crystal  space group  system  measured  functional  remark  result
rhombohedral Sb2Se2Te  R3m, rhombohedral  under biaxial strain of +1.5% in the (0001) plane  -  PBE+D3(BJ)  without LO-TO splitting  highest Γ-point phonon frequency 185 1/cm
tetragonal H4K2Pd  I4/mmm, tetragonal  -  -  PBEsol  -  D(E) averaged from about 0.2 eV below to about 0.2 eV above E_F 0.174 states/eV per atom
rhombohedral MgS3Sn  R3m, rhombohedral  lattice fixed to that of MnSnS3  -  rev-vdW-DF2  -  D(E) averaged from about 0.2 eV below to about 0.2 eV above E_F 0.366 states/eV per atom
VNbO4  Cmmm  -  -  PBEsol  -  cell volume per atom 10.8 Å³ per atom
monoclinic GaS10Sb4V  Cm, monoclinic  -  -  PBE  -  cell volume per atom 25.7 Å³ per atom
monoclinic AsAu2BiO8  C2, monoclinic  ε_[100] = +1%, uniaxial  -  PW91  -  m_e* 1.45 m0
AlB3N2P2  -  freestanding sheet, biaxial in-plane strain ε = -1.5%  -  PBE  -  theoretical minimum direct energy gap 2.098 eV
BaPbPI  Pmm2  -  -  PBE  -  frequency of the lowest Γ-point optical mode (negative values denote imaginary frequencies) -26.26 1/cm
rhombohedral B4Co3MnO12  R-3, rhombohedral  -  -  PBE+U  -  lattice parameter along the a axis 4.615 Å; unit-cell parameter c 28.97 Å
zincblende beryllium selenide  -  +1.5% [110]/[001] shear strain  unstrained BeSe (F-43m): band gap = 4.0 eV  GLLB-SC  -  theoretical bandgap 4.09 eV
hexagonal Si2TaTi  P-6m2, hexagonal  ε_[001] = -1.2%, uniaxial  -  LDA (VWN)  -  D(E) averaged from about 0.2 eV below to about 0.2 eV above E_F 0.443 states/eV per atom; avg. Fermi velocity v_F 6.179 10⁵ m/s
trigonal AgCuIn  P3m1, trigonal  -  -  r2SCAN+rVV10  doubtful  avg. Fermi velocity v_F 10.43 10⁵ m/s